Compound, Space group, Case, Theory, Remark, Result
Cu, Fm-3m, "O bound to a monovacancy, O adjacent to 4 Cu", r2SCAN, -, O Bader charge -1.03 e; V_Bader(O) 10.2 Å3
alpha-quartz SiO2, P3221, "F on O's site next to a vacancy of Si, charge -2, spin 1/2, about C1 symmetry, nucleus: Si with 4 O at 1.60 to 1.65 Å, 1.6 Å from the atom with the most spin", HSE06, "HSE06, which gave the structure, may spread the hole too far; the isotropic part lacks core polarization", ²⁹Si isotropic hyperfine coupling constant 34.1 MHz; A_dip(²⁹Si) (A∥ = A_iso + 2A_dip) -1.69 MHz
amorphous InGaZnO4 of low density (5.24 g/cm³), -, "O atom (bonded to 2 In and 1 Ga; 2.94 Å from the defect) at an O vacancy holding one H (charge +1; as H on metal; the missing O was bonded to 1 In, 1 Ga and 1 Zn; nearest metals In at 2.1 Å, Zn at 2.4 Å, Ga at 3.3 Å, In at 3.5 Å and Zn at 3.7 Å)", r2SCAN, such values missed their lab check; a learned potential made the glass; includes a lasting rearrangement of the glass, ¹⁷O C_Q 5.38 MHz; asymmetry parameter of the nuclear quadrupole interaction 0.72
Si, Fd-3m, "[11-2] shear on (111) at fixed hydrostatic p = 8 GPa, other σ_ij relaxed, σ and ε taken with respect to the unsheared state at p", r2SCAN, -, "lowest phonon frequency at 24.5% shear strain (small-supercell wavevectors, translational modes excluded, negative if imaginary) 3.28 THz"
bare Mo(110), -, "Mo(C6H6)2 adsorbed on a full inhibitor layer of butanethiol (bound by BuSH → C4H9S* + ½ H2; 5.9 per nm²), less one molecule per cell,, 1.54 nm² cell", r2SCAN+rVV10, not checked against measurements; a structure isn't fully relaxed, energy change on adsorption of the intact molecule (negative if bound) -0.54 eV
the reaction cyclo[C(C(C)(CH3))CCC(CH)CHCH]* → cyclo[C(C(C)(CH3))CCC(C)CHCH]* + H* on Ru(0001), -, -, RPBE//rev-vdW-DF2, not checked against measurements, ΔE_r (each adsorbed species calculated separately) -0.04 eV
1L-GeSe in the SnS-type phase, -, "biaxial strain of +2%, optimized from a polar starting geometry", PBEsol, not checked against measurements, lattice constant along the armchair direction 4.152 Å; lattice parameter (zigzag) 4.022 Å; thickness measured from the bottom atomic plane to the top atomic plane 2.59 Å; polar cation displacement along the armchair direction 0.313 Å; in-plane 2D electric polarization 312 pC/m; effective charge per metal atom averaged over the polar displacement 5.2 e
monoclinic HfO2, P21/c, "Pd on Hf's site, net spin 2 μB at charge +2 and 1 μB at charge +1", HISS, the host itself traps this carrier about as well; this method missed its lab check, (+2/+1) thermodynamic transition level above the valence band edge 0.76 eV; (+2/+1) thermodynamic transition level below the conduction band edge 5.82 eV
isolated Kr⁰–Re⁰ atom pair, -, "lowest state found, impact parameter b = 0, vs. E_cm", scalar-relativistic CCSD(T), "not checked against measurements; lacks spin-orbit coupling, which matters here", turning-point distance for a collision energy of 1 eV 2.559 Å; turning-point distance for a collision energy of 3 eV 2.153 Å; turning-point distance for a collision energy of 10 eV 1.790 Å; turning-point distance for a collision energy of 30 eV 1.489 Å; turning-point distance for a collision energy of 100 eV 1.188 Å
gaseous NFBr⁻, -, "triplet, in loosely held pieces, anion of: bromofluoronitrogen", ωB97X-D3(BJ), -, harmonic wave number ν̃ of vibration 1 of 3 in order of increasing energy 59 1/cm; harmonic wave number ν̃ of vibration 2 of 3 in order of increasing energy 100 1/cm; harmonic wave number ν̃ of vibration 3 of 3 in order of increasing energy 1143 1/cm
"gas-phase dissociative ionization e⁻ + 1,2,4,5-C6H2F4 → C6HF4 (SMILES Fc1[c]c(F)c(F)cc1F) + H⁺ + 2 e⁻", -, "parent molecule: 1,2,4,5-tetrafluorobenzene", B2GP-PLYP-D3(BJ)//ωB97X-D3(BJ), this method's mean absolute error is over its lab check's limit, reaction threshold energy from thermochemistry at 0 K 18.61 eV
"STHs (O-O peroxide defect, q = +2) in a-Ga-Zn-O (Ga/Zn = 2/1)", -, "on atoms up to a few Å from a valence-band-edge O atom initially bound to Zn (1.86 Å), Zn (1.87 Å) and Zn (1.90 Å)", HSE06, "a learned potential made the glass; not checked against measurements, and a related check on crystals missed; a single hole may be bound too weakly; one site in one model", effective electron correlation energy (U) -0.33 eV
NiSi, Pnma, "free-standing 0.84 nm thick (001) film, 12 atomic layers, both faces Si-terminated and cut 0.59 Å above the next Ni layer, with 5.9 Cl atoms/nm² adsorbed in an ordered layer on the top face", r2SCAN, not checked against measurements, "adsorption energy per Cl atom relative to ½ Cl2 (negative = bound, no ZPE) -2.45 eV"
"ZrO2 (polar orthorhombic, No. 29) doped with Gd and Nb on 12.5% and 12.5% of the cation sites respectively", -, "zero stress, one Zr24Gd4Nb4O64 special quasirandom structure (SQS)", PBEsol, not checked against measurements; 4f levels left out, theoretical band gap (counting any defect levels) 3.08 eV
gaseous W(CO)4(NH3), -, name: amminetetracarbonyltungsten, ωB97M-V//ωB97X-D3(BJ), -, "C 2p weight in the excess-electron MO of the relaxed anion 41 %; W 5d weight in the excess-electron MO of the relaxed anion 23 %; O 2p weight in the excess-electron MO of the relaxed anion 16 %; W 6s weight in the excess-electron MO of the relaxed anion 5 %; contribution from outside the free atoms' occupied shells to the extra electron's orbital in the optimised anion 11 %; r_rms (added-electron orbital, anion at its optimized geometry) 2.2 Å"
gas-phase dissociative electron attachment e⁻ + SiMe2(tBu) → SiMe(tBu)⁻ + CH3, -, -, PBE0-D3(BJ)//ωB97X-D3(BJ), not checked against measurements, reaction threshold energy from thermochemistry at 0 K 2.13 eV
W(110) (clean surface), -, "(cyclopentadienyl)tris(dimethylamido)hafnium adsorbed on a full inhibitor layer of butylamine (bound by BuNH2 → C4H10N* + ½ H2; 6.1 per nm²), less one molecule per cell,, 1.48 nm² supercell", r2SCAN+rVV10, not checked against measurements, energy change on adsorption of the intact molecule (negative if bound) -0.74 eV
CH3CNCH3_ads → CH3NCCH2_ads + H_ads step on the Ru/Si-terminated surface of CsCl-type RuSi(110), -, -, rev-vdW-DF2, this method missed its lab check, reaction barrier measured from the adsorbed reactant 0.92 eV
H12Si108 model of a-Si:H with 10% H, -, "reaction Si-H + HF → Si-F + H2 of one molecule with one Si-H bond, mean value for 3 representative bonds", r2SCAN+rVV10, "barely checked against measurements; a learned potential made the glass; some cells of the glass have a lower form; probably about 0.2 eV too low, to judge by coupled cluster on molecules", reaction barrier measured from the free molecule and the empty glass 1.26 eV
Os, P63/mmc, "freestanding 2.38 nm (0001) film, 11 monolayers", PBEsol + non-self-consistent spin-orbit coupling on rescaled r2SCAN geometries, -, N(E_F) 0.686 states/(eV atom)
beta-Ga2O3, C2/m, "mercury atom occupying a gallium lattice site, Ga site, CN = 6 (O), d_avg = 2.00 Å, M = 1 μB (q = 0), 0 μB (q = -1)", r2SCAN, "the host also self-traps holes; such barriers missed their lab check, and real ones can be far lower", Marcus activation energy for hole capture by the defect in charge state -1 0.01 eV
cyclo[CH2CH2CH2CH2CH] adsorbed on Mo/N-terminated β-Mo2N(001), -, -, optB88-vdW//rev-vdW-DF2, the same calculation in rev-vdW-DF2 missed its lab check, formation energy relative to CH4(g) and H2(g) 3.04 eV
one N atom replacing one O atom in amorphous Ga-Zn oxide (Ga:Zn atomic ratio 1:1), -, "O site, pre-defect bonds 1.92/1.96 Å to Ga and 2.00/2.21 Å to Zn, E_F = E_C, vs. ½N2 and ½O2", HSE06, "a learned potential made the glass; not checked against measurements, and a related check on crystals missed; a single hole may be bound too weakly; one site in one model", ΔE_f (charge 0) 4.86 eV
isolated Sn⁰–W⁰ atom pair, -, "lowest-energy state found, with respect to the isolated atoms", scalar-relativistic LDA, not checked against measurements, E_int at R = 0.9 Å 440.6 eV; E_int at R = 1 Å 277.2 eV
amorphous phase of In-Ga-Zn-O with 2:1:1 cation stoichiometry, -, "Ga atom (bonded to 4 O; 2.65 Å from the defect) at an O vacancy (charge +2; the missing O was bonded to 2 In and 1 Ga; nearest metals In at 2.2 Å, Ga at 2.7 Å, Zn at 2.7 Å, In at 2.7 Å and Zn at 3.0 Å)", HSE06 on r2SCAN geometries, such values missed their lab check; a learned potential made the glass, ⁷¹Ga NMR quadrupolar coupling parameter C_Q -29.1 MHz
"dissociation of adsorbed SiH2I2 into adsorbed SiHI2 and H on O-covered, Si-terminated tetragonal MoSi2(112) (12.1 O nm⁻²)", -, surface cell area 1.24 nm², harmonic transition-state theory on rev-vdW-DF2, this method missed its lab check on clean surfaces' barriers; the surface itself rearranges; the layer has a lower arrangement that the search missed; may include a further rebuilding of the surface, "log10 k_fwd (s⁻¹) at 200 °C 1.9; log10 k_fwd (s⁻¹) at 300 °C 3.7; log10 k_fwd (s⁻¹) at 400 °C 5.0; log10 of the site-normalized backward rate constant in s⁻¹ at unit coverages, 300 °C 0.6"
Ta, Im-3m, "step edge parallel to [001] between (110) terraces, one atomic layer in height, derived from (210) without reconstruction, steps separated by terraces of width 7.0 Å", LDA on rescaled PBEsol geometries, the same calculation in r2SCAN+rVV10 missed its lab check, step formation energy E_step per unit cell along the step 540 meV; step formation energy β per unit length 165.8 meV/Å
TiO2 in the rutile structure with Sc on 4 of the Ti sites and vacancies on 2 of the O sites in 8 formula units, -, "most stable of the configurations tested, unstressed P1 structure, axes as in ideal rutile with a ≤ b", PBEsol, the same calculation in r2SCAN+rVV10 missed its lab check; the rutile cell is probably only metastable; undoped rutile TiO2 comes out much too soft, "frequency of the a-polarised soft phonon 84 1/cm; soft-mode frequency along the b axis 296 1/cm; soft-mode wavenumber along c 289 1/cm; fraction of the a-axis ionic permittivity due to the soft mode 0.23; soft-mode fraction of the ionic dielectric tensor component ε_ion,bb 0.17; soft-mode fraction of the ionic dielectric constant along c 0.12"
antimonselite (Sb2Se3), -, "hydrogen atom occupying a selenium lattice site, 4c site, 3-fold coordinated by antimony, average site–Sb distance 2.87 Å", r2SCAN+rVV10 with HSE06 band edges, this method missed its lab check, (+1/−1) thermodynamic transition level above the valence band edge 0.98 eV; (+1/−1) thermodynamic transition level below the conduction band edge 0.43 eV
hydrogenated a-SiC containing 42 atom % H (Si40C44H60 supercell), -, "reaction Si-C + H2O → Si-OH + H-C of one molecule with one Si-C bond, at one 1.91 Å bond picked for a low product, with the attacked Si bonded to 1 H and 3 C, and the leaving C to 1 H and 3 Si at angles of 101°, 103° and 131° to the bond", PBE0-D3(BJ) on r2SCAN+rVV10 geometries, the same calculation in r2SCAN+rVV10 missed its lab check on reaction energies; the glass is a bond-switching model, overall reaction energy from the free gas molecule and guest-free glass to the product (negative if downhill) -1.56 eV
NbNiAs2, Pnma, r2SCAN-optimized geometry with lattice parameters b < a < c, PBEsol, -, ballistic conductance per unit area across the (111) plane 0.331 ×10¹⁵ S/m²
Sc-doped polar orthorhombic HfO2 (Pca2₁) with Sc on 12.5% of cation sites and charge-compensating vacancies on 3.12% of O sites, -, "(111) film, -2% biaxial strain, Hf28Sc4O62 SQS cell, single domain, axis 1 = long axis, axis 3 ∥ P (fluorite reference)", PBEsol, not checked against measurements, elastic constant C11 389 GPa; elastic constant C22 399 GPa; elastic constant C33 392 GPa; elastic constant C23 141 GPa; elastic constant C13 127 GPa; elastic constant C12 165 GPa